Computed values

a free-standing (112) film of 8 cation layers cut from tetragonal (P42/nmc) HfO2, indexed on a 3.6 × 3.6 × 5.2 Å cell, with 1 × (3 O replaced by 2 N) on each face per 36 Å² cell
functional: PBEsol on r2SCAN+rVV10 geometries
remark: not checked against measurements; the film left that phase as it relaxed, and what it became depends on the search
excess energy normalised to surface area, averaged over both sides, taking the crystal and free NH3 and H2O at 0 K as zero: 3.173 J m⁻²
excess energy over the bulk monoclinic (P21/c) polymorph and free NH3 and H2O molecules at 0 K: 1035.1 meV per cation
energy of the substituted film plus released H2O minus that of the bare film plus consumed NH3, per 3 O replaced by 2 N: 3.336 eV
magnitude of the vacuum-level step across the film: 0.02 eV

polar o-phase (Pca21) ZrO2 (001) film with 6 layers of metal ions and vacuum on both sides, polar axis c, with 1 × (O replaced by NH) on each face per 27 Å² cell, faces named by its polarization as cut
functional: r2SCAN+rVV10
remark: not checked against measurements; the film left that phase as it relaxed, and what it became depends on the search
excess energy normalised to surface area, averaged over both sides, taking the crystal and free NH3 and H2O at 0 K as zero: 2.406 J m⁻²
excess energy over the bulk monoclinic (P21/c) polymorph and free NH3 and H2O molecules at 0 K: 702.8 meV per cation